Crystal & System & Functional & Remark & net adsorbate charge (Bader partitioning of the electron density) [e] & ΔΦ_ads [eV] & ω_max of the adsorbate (harmonic) [cm⁻¹] \\
\hline
H* on Mo(110) with 14.3 pre-adsorbed Si* per nm² & 1.12 nm² surface supercell & rev-vdW-DF2 & - & -0.60 & -0.11 & 2053 \\
adsorbed CCHC(CC)CHCHCC on Ru(0001) with preadsorbed O at 9.8 atoms/nm² & 1.02 nm² surface supercell & rev-vdW-DF2 & the layer rearranges into a higher form than its reference, and a lower one may exist; an adsorbed state may be short-lived & -1.20 & -1.35 & 3086 \\